Compound; Symmetry; System; Functional; Remark; Result
PtRh₂Sc; P4/mmm; -; PBEsol; -; average volume per atom 15 Å³/atom
WCd₂MgN₄; I4̄2m; lattice fixed to that of MgZn₂WN₄; HSE06; -; theoretical VBM–CBM gap 3.1 eV
In₂CuAgSe₄; I4̄; -; r2SCAN; -; lowest zone-center optical phonon frequency (negative if imaginary) 38.52 cm⁻¹
W₃Ta₂HfC₆; P4mm; -; PET-MAD-S 1.6 (machine-learned potential); -; "isotropic shear modulus μ (Hill approximation) 158.9 GPa; E_Hill 404.4 GPa; elastic stiffness c11 489.5 GPa; elastic stiffness c12 278.3 GPa; elastic stiffness c13 122.2 GPa; elastic stiffness c33 638.7 GPa"
Al₂Pt₃Ca; P6/mmm; -; HSE06; -; ΔH_f -1.2 eV/atom
MgTi₃N₂; P6₃/mmc; -; r2SCAN; -; average volume per atom 13 Å³/atom
B₄PAsSb₂; I4̄2m; +1.5% equibiaxial strain in (001); PBEsol on HSE06 bands+SOC; doubtful; "300 K electron mobility averaged over x, y and z 1170 cm²/(V s); μ_n (∥ strain plane, avg., 300 K) 1653 cm²/(V s); μ_n (300 K, normal to strain plane) 205.7 cm²/(V s); isotropically averaged hole mobility (T = 300 K) 2246 cm²/(V s); average hole mobility in the strained plane at 300 K 2223 cm²/(V s); hole mobility perpendicular to the strained plane at 300 K 2291 cm²/(V s)"
ZnIrBa₂O₆; Fm3̄m; +1% equibiaxial strain in (001); PBEsol+SOC; not the ground state; total magnetic moment per atom 0.2 μB per atom